AuAsS4 [No. 2]; r2SCAN+rVV10; average net Bader charge per Au atom 0.45 e; average net Bader charge per As atom 1.19 e; average net Bader charge per S atom -0.41 e
SrPdAu [No. 74]; r²SCAN; 11 component of the elastic stiffness tensor in Voigt notation 131 GPa; 12 component of the elastic stiffness tensor in Voigt notation 53.9 GPa; 13 component of the elastic stiffness tensor in Voigt notation 77.9 GPa; 22 component of the elastic stiffness tensor in Voigt notation 136 GPa; 23 component of the elastic stiffness tensor in Voigt notation 65.3 GPa; 33 component of the elastic stiffness tensor in Voigt notation 121 GPa
Ca3AlP3 [No. 14]; r²SCAN; density of states effective mass for electrons 0.97 m0; effective density of states for electrons at T = 300 K 2.4e+19 cm⁻³; energy separation between the two lowest conduction bands 0.00 eV; m_h 0.76 m0; hole DOS effective mass 0.89 m0; N_V (300 K) 2.1e+19 cm⁻³
Ag2SeS3 [Cc]; r²SCAN; hull distance 71 meV per atom; cohesive energy 2.87 eV per atom; theoretical density 4.81 g/cm³
ordered KNa0.5Li0.5Te [No. 72]; r2SCAN+rVV10 shifted to the HSE06 gap; direct optical absorption onset E_onset at 1 μm⁻¹ 3.14 eV; calculated E_onset − E_g 0.04 eV; direct optical absorption onset E_onset at 10 μm⁻¹ 3.99 eV; α_direct at λ = 589 nm 0.00 per μm; theoretical maximum power conversion efficiency of a 0.5 μm thick solar cell from direct absorption 3.1 %
LaPdAs2 [No. 129]; r²SCAN; average volume per atom 21.9 Å³/atom
TlTi2Cl6 [C2/m]; r2SCAN+U+rVV10 shifted to the HSE06 gap; calculated E_onset − E_g 0.00 eV; direct optical absorption onset E_onset at 10 μm⁻¹ 1.05 eV; α_direct at λ = 589 nm 0.11 per μm
Ca2NiCuP2 [No. 187]; r²SCAN; Ca 3d partial density of states at the Fermi level per eV per Ca atom 0.11; Ni 3d partial density of states at the Fermi level per eV per Ni atom 0.66; Cu 3d partial density of states at the Fermi level per eV per Cu atom 0.11; P 3p partial density of states at the Fermi level per eV per P atom 0.28
C12H12NaO12Sm [C2221]; HSE06 (remark: 4f levels left out); calculated band gap E_g 3.78 eV
Y3Cu2Al [No. 123]; r²SCAN; volume-normalized absorption cross section of a small nanosphere in water (400–700 nm) 19 μm²/μm³; volume-normalized absorption cross section of a small nanosphere in water (700–1350 nm) 7.3 μm²/μm³
Mn3Rh4Cu [No. 47]; r²SCAN; unscreened plasma frequency 3.94 eV; r.m.s. Fermi speed 2.78 ×10⁵ m/s; bulk resistivity × electron mean free path 10.6 ×10⁻¹⁶ Ω m²; ħω_p,min 1.43 eV; ω_p,max 4.84 eV; electrical resistivity times electron mean free path (ρ·λ) for transport along the best axis 7.08 ×10⁻¹⁶ Ω m²
θ-Ni2Si; r²SCAN; (ρλ)_max (worst transport axis) 10.2 ×10⁻¹⁶ Ω m²